First-principles data

HISS run on tetragonal PtPdCu₆ (space group P4/mmm) finished: electronic DOS in a window of about ±0.4 eV centered on the Fermi energy = 0.217 states/eV per atom
r2SCAN+rVV10 run on Cs3Bi3S3Te2Se (space group Cm) (remark: doubtful: it includes the strain energy of another functional's geometry) finished: heat of formation = -0.87 eV/atom
MACE-MPA-0 (machine-learned potential) run on Ca2Ag5Zn5 (space group Pmmm), Sr substituting for Ca (next to 10 Ag and 8 Zn), 1 in 4 finished: substitution energy = 0.02 eV
PBEsol run on tetragonal Ca₂Rh₃PtSn₄ (space group P4̄m2), Pt_Rh× (4-fold site), 30 atoms per supercell, pure elements as reference finished: ΔE_f = -0.09 eV
rVV10 run on Sb6Se2Te7 (space group P1) finished: unit-cell parameter a = 4.330 Å, b lattice parameter = 10.43 Å, lattice parameter c = 11.46 Å
HISS run on rock-salt PbSe (space group Fm3̄m) finished: v_L (polycrystal) = 3.445 km/s, shear sound speed (polycrystalline) = 1.981 km/s, Debye temperature from elastic constants = 212.9 K; vs lab value: longitudinal speed of sound 3200 m/s (300 K, ultrasonic pulse-echo), transverse speed of sound 1750 m/s (300 K, ultrasonic pulse-echo), Debye temperature 156 K (0 K)
r2SCAN run on tetragonal La₂Pd₄InGe₃ (space group P4̄m2), V_Pd× (site 2 of 3), supercell size: 30 atoms finished: electronic DOS in a window of about ±0.4 eV centered on the Fermi energy = 0.559 states/eV per atom
HSE12 run on CaHI, isolated sheet finished: theoretical widest gap in the density of states around E_F = 5.197 eV, theoretical occupied-unoccupied gap = 5.197 eV
PBEsol run on tetragonal Ba₂InO₃F (space group P4/nmm), (1 0 0) face, 10.4 Å slab finished: conduction band minimum below the vacuum level = 2.53 eV
rev-vdW-DF2 run on rhombohedral PtAg₂Cu₄ (space group R3m), (112̄0) face, 6.8 Å slab finished: vacuum work function = 4.67 eV
PBEsol+D3(BJ) run on Cs3KRb2S6 (space group Imm2) finished: heat of formation = -1.25 eV/atom
WC run on tetragonal MgV₂O₄ (space group I4₁/amd), Sb_V, 1/8 substitution finished: electronic DOS in a window of about ±0.4 eV centered on the Fermi energy = 0.493 states/eV per atom, near-E_F spin polarization = -4.46 %, cell spin magnetic moment = 2.089 μB, largest atomic spin magnetic moment = 1.849 μB
r2SCAN run on Hf2Ta2C3 (space group R3m) finished: electronic DOS in a window of about ±0.2 eV centered on the Fermi energy = 0.312 states/eV per atom
OFR2 run on CeTeCl (space group P4/nmm) finished: net magnetic moment μ = 0.33 μB per atom
r2SCAN+rVV10 run on La2Ni3P4 (space group P-4m2), neutral P vacancy (3-fold site), 36-atom cell finished: electronic DOS in a window of about ±0.4 eV centered on the Fermi energy = 0.418 states/eV per atom
SevenNet-0 (machine-learned potential) run on triclinic Nb₂MoWS₆Se₂ (space group P1) (remark: doubtful: it includes the strain energy of another functional's geometry) finished: ΔH_mix relative to NbMoS₃Se (Cm) and NbWS₃Se (Cm) = 0.516 meV/atom
LDA run on tetragonal SrZnSb₂ (space group I4/mmm), (1 0 0) face, 10.9 Å slab (remark: doubtful: it includes the strain energy of another functional's geometry) finished: specific surface energy = 0.84 J m⁻²
MGGAC run on monoclinic Li₃H₃N₂ (space group Pm), S_N (4-fold site), 1/8 substitution (remark: doubtful) finished: cell spin magnetic moment = 0.991 μB
r2SCAN+rVV10 run on CaRuO4 (space group I41/amd), Mg substituting for Ca, 1 in 6 finished: substitution energy = 2.32 eV
PBEsol run on rhombohedral Ag₄Cu₃Al (space group R3m), (112̄0) face, 5.6 Å slab finished: vacuum work function = 4.31 eV
HSE06 run on hexagonal Ga₂S₃, Te_S (site 3 of 3), 1/18 substitution finished: substitution energy = 1.00 eV
HSE06 run on BaMg2Ge2, (100) film, about 9 Å thick, with Al for the outermost Mg (remark: doubtful: this k-mesh is coarse for a metal) finished: vacuum work function = 3.22 eV
r2SCAN run on rhombohedral Cd₄HgS₄Se (space group R3m) finished: volume = 26.2 Å³ per atom
HSE06 run on HfNi6Sb (space group P4/mmm), Zr substituting for Hf, 1 in 4 finished: electronic DOS in a window of about ±0.4 eV centered on the Fermi energy = 0.355 states/eV per atom